DFT results

[RPBE on rescaled r2SCAN geometries] Mo in Im-3m, Ti-F pair (Ti on Mo's site and F off-centre on a vacant Mo site), 108-site supercell, 2.07 Å apart, on lattice sites 2.73 Å apart, sharing 1 host neighbour, F beside 3 Mo (remark: the same calculation in r2SCAN missed its lab check on indium's pairs in Cu and Ag; may include binding to the vacancy beside F): E_b (positive if bound) = 0.369 eV
[DFT (r2SCAN)] Ru in No. 194, Cu-F complex (substitutional Cu and off-center substitutional F on two Ru sites), separated by 3.19 Å, their lattice sites by 2.65 Å, no host atom adjacent to both, 3 Ru around F, 96-site supercell (remark: this method missed its lab check on indium's pairs in Cu and Ag; may include binding to the vacancy beside F): E_b (positive if bound) = 0.243 eV
[PBEsol on rescaled r2SCAN geometries] Cu in No. 225, pair of substitutional Zn and Cl atoms on the Cu sublattice, 108-site cell, d_pair = 3.60 Å, site-to-site distance 3.57 Å, 4 host neighbors in common (remark: the same calculation in r2SCAN missed its lab check on indium's pairs in Cu and Ag): E_b (positive if bound) = 0.002 eV
[DFT (r2SCAN)] Rh in No. 225, N_i–N_i defect pair, 108-site supercell, pair separation 4.01 Å, 1 common host neighbor, each N coordinated by 6 Rh (remark: not checked against measurements): E_b (positive if bound) = -0.218 eV
[PBEsol on rescaled r2SCAN geometries] Ni1 Si1 in No. 62, F-O pair (F off-centre on a vacant Si site and O off-centre on a vacant Ni site), MnP type structure, 96-site supercell, 4.93 Å apart, on lattice sites 3.75 Å apart, sharing no host neighbours, F beside 3 Ni, O beside 3 Si (remark: not checked against measurements; may include binding to the vacancies beside the guests; the interaction reaches far, so further shells and periodic images may matter): E_b (positive if bound) = 0.092 eV